Simulation summary

* V_O+2F near the interface of a-SiO2 on a-InGaZnO4 (model 2), 2.3 Å into the a-InGaZnO4 from interface 1: HSE06 (remark: one site in one model; includes a wider rearrangement of the stack; not checked against measurements) total binding energy with respect to 2 isolated F atoms (positive = stable), with the charge state held at 0 9.76 eV
* O vacancy with 2 added F atoms near the amorphous Al2O3/amorphous InGaZnO4 interface, 0.4 Å into the a-Al2O3 from interface 2: HSE06 (remark: one site in one model; includes a wider rearrangement of the stack; not checked against measurements) total binding energy with respect to 2 isolated F atoms (positive = stable), with the charge state held at 0 10.54 eV
* an O vacancy with added 2 F near the interface of amorphous HfO2 on amorphous InGaZn4O7, 2.7 Å into the amorphous InGaZn4O7 from interface 1: r2SCAN (remark: one site in one model; includes a wider rearrangement of the stack; not checked against measurements) total binding energy with respect to 2 isolated F atoms (positive = stable), with the charge state held at 0 10.08 eV